Computed values

## niobium silicide (NbSi) (P2$_1$3, cubic)
MACE-MPA-0 (machine-learned potential) results
relative energy E$_{rel}$ (reference: Cmcm structure): 54.84 meV per atom

## nickel boride (NiB) (Pnma, orthorhombic)
DFT-HSE06 results
remark: doubtful: it includes the strain energy of another functional's geometry
relative energy E$_{rel}$ (reference: Cmcm structure): 16.59 meV per atom

## cobalt boride (CoB) (Pnma, orthorhombic)
LDA (VWN) results
remark: doubtful: it includes the strain energy of another functional's geometry
relative energy E$_{rel}$ (reference: Cmcm structure): -28.83 meV per atom

## ZrSi (F-43m)
DFT-r2SCAN results
relative energy E$_{rel}$ (reference: Cmcm structure): 1318 meV per atom

## magnesium molybdenum oxide (MgMoO$_4$) (C2/c, monoclinic)
LDA+U results
remark: doubtful: it includes the strain energy of another functional's geometry
relative energy E$_{rel}$ (reference: Cmcm structure): -18.67 meV per atom